First-principles data

| crystal | symmetry | system | theory | result |
|---|---|---|---|---|
| Ba3SrTa2O9 | P-3m1, #164 | - | r2SCAN | lowest optical phonon frequency at Γ (imaginary shown as negative) -89.29 cm-1 |
| BeZn4SeTe4 | Imm2, #44 | under biaxial strain of +0.75% in the (001) plane | PET-OMAD-S+D3(BJ) (machine-learned potential) | V/N 25 A^3/atom |
| NaAg4Cl5 | I4/mmm, #139 | +1.5% axial strain along [001] at fixed cross-section | PBEsol | lowest optical phonon frequency at Γ (imaginary shown as negative) 21.93 cm-1 |
| ordered In0.5Ga0.5S | R3m, #160 | +0.5% uniaxial strain parallel to [0001] | r2SCAN+D4 | calculated VBM–CBM gap 1.6 eV |